Simulation summary

Compound & Space group & Case & Method & Theoretical VBM–CBM gap [eV] \\
\hline
GaAlB2N4 & Cm & +3% uniaxial strain along [001] & GW (G0W0 from PBEsol) & 4.98 \\
CrPI & P$\bar{6}$m2 & on the lattice of MoPI & LDA (VWN) & 0.00 \\